Simulation summary

orthorhombic samarium disulfide (No. 57) | PET-OMat-S (machine-learned potential) (remark: doubtful: it includes the strain energy of another functional's geometry) | energy relative to the P21/c phase: 52.17 meV per atom
monoclinic chlorine (No. 12) | SevenNet-l3i5 (machine-learned potential) (remark: doubtful: it includes the strain energy of another functional's geometry) | energy relative to the P21/c phase: 7.50 meV per atom
1T-tin diselenide | SG4 (remark: doubtful: it includes the strain energy of another functional's geometry) | energy relative to the P21/c phase: -113.8 meV per atom
cubic tungsten trioxide | AM05 | energy relative to the P21/c phase: 25.27 meV per atom
cubic tetracyanoethylene (No. 215) | HSE06+D3 (remark: doubtful: two programs disagree under rVV10) | energy relative to the P21/c phase: -371.4 meV per atom
SiSe2 (P-3m1) | HSE06+D3(BJ) (remark: doubtful: it includes the strain energy of another functional's geometry) | energy relative to the P21/c phase: 56.32 meV per atom
Cs2HfO3 (Cmcm) | r2SCAN+D3(BJ) | energy relative to the P21/c phase: -116.2 meV per atom